At the PET-OMat-S (machine-learned potential) level, NbTiAl (Imma) shows a volume of 17.1 Å³ per atom. According to BEEF-vdW, CuHf3N4 (Pm-3m) has an energy of formation of -1.22 eV per atom. According to WC, AlGaCu (P4/nmm) has a computed band gap of 0.00 eV. At the HISS+SOC level, GaHg2AgS4 (I-42m) (+1% isotropic strain within the (001) plane) shows a volume of 23.4 Å³ per atom. At the PET-OMAD-S (machine-learned potential) level, Al2PSb (Cm) shows a lowest optical phonon at the zone centre (negative if imaginary) of 53.47 cm⁻¹. At the HSE06 level, AgPdScY (Amm2) (remark: doubtful: it includes the strain energy of another functional's geometry) shows an energy of formation of -0.62 eV per atom. At the PET-OMat-S (machine-learned potential) level, Ru4MoY3 (P4/mmm) shows an energy of formation of -0.13 eV per atom. According to HSE06, InB4NAs4 (R3m) has a computed band gap of 1.00 eV. At the DD-PBE0 level, VCsCl6 (R-3) shows a computed band gap of 2.61 eV. According to PBEsol, ZnZr5 (P-62m) (under +2.25% shear between [1-100] and [11-20]) has a computed band gap of 0.00 eV. According to PBEsol, Ga3InP2Sb2 (C2) has a longitudinal speed of sound in a polycrystal of 4.616 km/s, a transverse speed of sound in a polycrystal of 2.633 km/s and an elastic Debye temperature of 297.1 K. According to r²SCAN, Cu5Cr (Cmmm) (remark: not the ground state) has a volume of 12.1 Å³ per atom. According to PBEsol, ZnHg2MgTe4 (I-42m) has a hole mass (harmonic mean over directions) of 0.089 m_e. At the r²SCAN level, Cu2AgAsTe4 (Pmn2_1) shows a bulk modulus of 52 GPa. At the HSE06 level, AlTiH6 (R-3) (same cell size and shape as CrAlH6) shows a spin polarisation near the Fermi level of 100 % and a largest spin moment on one atom of 0.630 μB. According to PET-OMAD-S (machine-learned potential), Pb3Au6Nb2Ta (Cmmm) has a volume of 19.8 Å³ per atom. At the LDA level, CuAuRb2Se2 (C2/m) ([001] axis strained by +2%, remaining dimensions unchanged) shows a computed smallest direct gap of 1.386 eV. At the r²SCAN-L level, Al2CuBa (R-3m) shows an energy of formation of -0.27 eV per atom. According to RPA@r²SCAN, Ti4SiC3 (Pm-3m) has an energy of mixing from TiC and TiSi in the Fm-3m structure of 377.2 meV/atom. At the PET-OMat-S (machine-learned potential) level, Ge3Si2C (P3m1) shows a bulk modulus of 82 GPa. According to OFR2, InCdRhIr (F-43m) has a density of states within about 0.2 eV of the Fermi level of 0.335 states/eV per atom and a mean Fermi velocity of 6.983 10⁵ m/s. According to r²SCAN, TiZrGe (I4/mmm) has a density of 6.477 g/cm³, a mean distance to the nearest neighbour of 2.737 Å, a lattice constant a of 3.812 Å, a lattice constant c of 14.94 Å and a mean distance from the Zr site to its 5 nearest neighbours of 2.803 Å. According to PBEsol, SnTiCaBaO6 (F-43m) (remark: doubtful) has a mean electron mass of 3.02 electron masses. At the HSE06 level, WTiS2Te2 (P-6m2) (under uniaxial strain of -1% in the [11-20] direction) shows a largest spin moment on one atom of 0.053 μB.